With PET-OMat-S (machine-learned potential), we obtain for Au3Pd3Mg (space group #176) a formation energy of -0.33 eV/atom.
With PET-OMat-S (machine-learned potential), we obtain for C40 titanium disilicide a formation energy of -0.53 eV/atom. Experiment gives TiSi2 (Fddd) a formation enthalpy of -42.9 kcal/mol (298 K).
With DFT (r2SCAN), we obtain for ScGeNbO6 (space group #102) a formation energy of -2.79 eV/atom.
With vdW-DF-C09, we obtain for a two-dimensional (2D) nanosheet of Mn2GeBr6 (space group #12) (1 layer) a formation energy of -0.91 eV/atom.
With hybrid DFT (HSE06), we obtain for Cd2ZnLi3Rb3S6 (space group #22) a formation energy of -1.18 eV/atom.
Calculations on Ag6Pd2Mg (space group #12) with r2SCAN+rVV10 (remark: doubtful: it includes the strain energy of another functional's geometry) yield a formation energy of -0.16 eV/atom.
Calculations on InAu3Pd2 (space group #70) with AM05 (remark: doubtful: it includes the strain energy of another functional's geometry) yield a formation energy of -0.25 eV/atom.
Calculations on Pt5Pd3Zr4Mg4 (space group #8) with DFT (LDA) (remark: doubtful: it includes the strain energy of another functional's geometry) yield a formation energy of -0.86 eV/atom.
With SevenNet-l3i5 (machine-learned potential), we obtain for Pd2Yb (space group #227) a formation energy of -0.80 eV/atom.
With DFT-PBEsol, we obtain for Bi5As3Se12 (space group #6) (remark: doubtful: it relaxed to a cell whose proportions differ from the given one's by over 8%) a formation energy of -0.24 eV/atom.
Calculations on silver aluminum disulfide (space group #33) with DFT-PBEsol yield a formation energy of -0.77 eV/atom.
With vdW-DF3-opt2, we obtain for AgLaSrSe3 (space group #11) (remark: doubtful: it includes the strain energy of another functional's geometry) a formation energy of -1.60 eV/atom.